First-principles data

Crystal & Symmetry & Case & Theory & Remark & Result & measured \\
\hline
Pb$_{3}$Zn$_{2}$S$_{2}$Te$_{3}$ & Cm & (010) facet, film thickness 8.2 Å & BEEF-vdW & - & computed lowest direct bandgap 1.007 eV & - \\
Pb$_{7}$S$_{2}$Se$_{2}$Te$_{3}$ & P$\bar{1}$ & (110) facet, film thickness 8.5 Å & r²SCAN+rVV10 & - & computed lowest direct bandgap 1.156 eV & - \\
Ag$_{2}$CuPS$_{4}$ & I$\bar{4}$ & (100) facet, film thickness 8.3 Å & DFT-HSE06 & - & computed lowest direct bandgap 2.570 eV & - \\
CsCuBr$_{3}$ & I4/mmm & (100) facet, film thickness 7.3 Å & DFT-r2SCAN & - & computed lowest direct bandgap 0.702 eV & - \\
LiBa2CuP2 & P-6m2 & (11-20) surface, 8.6 Å film & HISS & - & computed lowest direct bandgap 1.653 eV & - \\
CdHgZnS$_{3}$ & P2$_{1}$ & (100) facet, film thickness 18.1 Å & DFT-HSE06 & - & computed lowest direct bandgap 2.169 eV & - \\
ScAgTe$_{2}$ & R3m & (11$\bar{2}$0) facet, film thickness 4.2 Å & DFT (LDA) & - & computed lowest direct bandgap 1.437 eV & - \\
Ca2AuO2Br & R-3m & (11-20) surface, 7.5 Å film & DFT-r2SCAN & - & computed lowest direct bandgap 2.822 eV & - \\
tetragonal NaAlH$_{4}$ & - & - & evGW0@PBEsol & - & computed lowest direct bandgap 7.313 eV & - \\
RuNbO$_{4}$ & P$\bar{4}$2$_{1}$m & (100) facet, film thickness 9.6 Å & DFT-HSE06 & doubtful & computed lowest direct bandgap 0.568 eV & - \\
KHBr$_{2}$ & I4/mcm & - & DFT-r2SCAN & - & computed lowest direct bandgap 5.226 eV & - \\
SrHN & I4mm & (110) surface, 7.9 Å film & DFT-HSE06 & doubtful: the cell's symmetry or starting geometry may have kept it from a lower structure & computed lowest direct bandgap 1.618 eV & - \\
LuAgTe2 & P-421m & (100) surface, 3.4 Å film & DFT-r2SCAN & - & computed lowest direct bandgap 1.285 eV & - \\
PbSnS$_{2}$ & - & (10$\bar{1}$0)-oriented film, ~8 Å slab cut parallel to the {211} planes of the cubic parent structure & DFT-r2SCAN & - & computed lowest direct bandgap 0.641 eV & - \\
Sr$_{2}$Bi$_{2}$O$_{2}$Te$_{3}$ & C2/m & (010) facet, film thickness 8.5 Å & HISS+SOC & - & computed lowest direct bandgap 1.497 eV & - \\
BiIn$_{3}$S$_{6}$ & P2$_{1}$/m & (010) facet, film thickness 5.8 Å & HISS+SOC & - & computed lowest direct bandgap 1.828 eV & - \\
TlIn$_{4}$I$_{5}$ & Immm & (100) facet, film thickness 7.2 Å & DFT-HSE06 & - & computed lowest direct bandgap 1.830 eV & - \\
ordered Mg$_{0.5}$Cd$_{0.5}$S$_{0.5}$Se$_{0.5}$ & Pmn2$_{1}$ & (100) facet, film thickness 10.4 Å & HSEsol & - & computed lowest direct bandgap 3.090 eV & - \\
NaIrS2 & P-3m1 & (10-10) surface, 9.4 Å film & HSEsol & - & computed lowest direct bandgap 0.820 eV & - \\
TiSiC$_{2}$ & P$\bar{4}$m2 & (100) facet, film thickness 11.1 Å & DFT-HSE06 & - & computed lowest direct bandgap 1.237 eV & - \\
YScIn$_{2}$N$_{4}$ & P2$_{1}$/m & - & HISS & - & computed lowest direct bandgap 2.879 eV; hole effective mass (harmonic mean over directions) 0.540 m_0 & - \\
CsAuSe2S & C2/c & (001) surface, 3.5 Å film & DFT-r2SCAN & - & computed lowest direct bandgap 2.542 eV & - \\
MgInBr$_{3}$ & Pnma & - & AM05 & - & computed lowest direct bandgap 2.519 eV & - \\
WMoSe2Te2 & Cm & sheet, 2 layers & HSE06+D3 & - & computed lowest direct bandgap 1.557 eV & - \\
ordered AgTe$_{0.5}$SSe$_{0.5}$ & Cmc2$_{1}$ & (010) facet, film thickness 8.4 Å & DFT-HSE06 & - & computed lowest direct bandgap 2.349 eV & - \\
ordered GaP$_{0.2}$As$_{0.4}$Sb$_{0.4}$ & Cm & - & DFT-HSE06 & - & computed lowest direct bandgap 0.888 eV & - \\
Ag$_{2}$SeO$_{4}$ & Fddd & (001) facet, film thickness 9.4 Å & DFT-r2SCAN & - & computed lowest direct bandgap 1.254 eV & - \\
ordered W$_{0.4}$Mo$_{0.6}$S$_{1.2}$Se$_{0.8}$ & Cm & free-standing 2D crystal, number of layers: 2 & HISS+SOC & - & computed lowest direct bandgap 1.825 eV & - \\
MgHfAs2 & R-3m & (11-20) surface, 11.4 Å film & DFT-r2SCAN & doubtful: the gap is so narrow that the bands may be crossed or inverted & computed lowest direct bandgap 0.178 eV & - \\
alpha-RuP$_{4}$ & - & - & evGW0@PBEsol & - & computed lowest direct bandgap 1.296 eV & band gap = 0.38 eV (r, CdP4 type, powder, 300 to 500 K, thermal gap, twice the resistivity activation energy, resistivity vs temperature) \\
BaCaPb & P4/nmm & (101) facet, film thickness 13.3 Å & DFT-r2SCAN & doubtful: the gap is so narrow that the bands may be crossed or inverted & computed lowest direct bandgap 0.197 eV & - \\
Pb$_{3}$Sn$_{2}$SeTe$_{4}$ & I4/mmm & (110) facet, film thickness 12.6 Å & optPBE-vdW & - & computed lowest direct bandgap 0.591 eV & - \\